First-principles data

According to MS-PBEl, Ir2PtNi (I-4m2, No. 119) (remark: doubtful: it includes the strain energy of another functional's geometry) has an energy of formation of 0.01 eV/atom.

At the HSE12s level, Au3VSSe3 (R3m, No. 160) shows an elastic Debye temperature of 164.9 K.